Simulation summary

Li₄NbO₄ (space group No. 87), (001) slab, Li₄NbO₄ termination above Li₄NbO₄ / DFT (r2SCAN) / tensile surface stress τ averaged over in-plane directions 0.8 N/m
ScRhAu2 (space group P4/mmm), (001) surface, ending in half a plane of Au over ScRh / DFT (r2SCAN) / tensile surface stress τ averaged over in-plane directions 2.2 N/m
GaPd₂Sc (space group No. 225), (110) slab, GaPd2Sc termination above GaPd2Sc / DFT (r2SCAN) / tensile surface stress τ averaged over in-plane directions 2.3 N/m
La₄N₂SSe₂ (space group No. 12), (201̄) slab, half a layer of S termination above La / DFT (r2SCAN) / tensile surface stress τ averaged over in-plane directions 0.9 N/m
HgZn3S4 (space group Pmn21), (010) surface, ending in HgZnS over S / DFT (r2SCAN) / tensile surface stress τ averaged over in-plane directions 0.1 N/m
Co₃FeS₄ (space group No. 215), (100) slab, half a layer of Co termination above 2 S / DFT (r2SCAN) / tensile surface stress τ averaged over in-plane directions -0.4 N/m
BiFeO (space group P2/c), (001) surface, ending in O over Fe / r²SCAN+rVV10 / tensile surface stress τ averaged over in-plane directions -1.4 N/m
TaTe₅ (space group No. 63), (001) slab, Te termination above Te and TaTe / r²SCAN+rVV10 / tensile surface stress τ averaged over in-plane directions 0.7 N/m